First-principles data

The point defect Ru(Hf) in baddeleyite-type hafnium(IV) oxide (q = -3, S = 1/2, approximately C1 symmetry) was studied in DD-PBE0 on HSE06 geometries (remark: this charge is never the stable one), where its net spin on all the Hf atoms equals -0.03 electrons, its net spin on all the O atoms equals 0.10 electrons and its net spin on all the Ru atoms equals 0.94 electrons.